Task: estimate the DFT-r2SCAN result for the (001) surface of ReGaSi (P4/nmm).
Answer: surface formation energy 1.77 J/m^2

Task: estimate the DFT-r2SCAN result for a (301)-oriented surface of TiTa2 (P4_2/mnm).
Answer: surface formation energy 2.44 J/m^2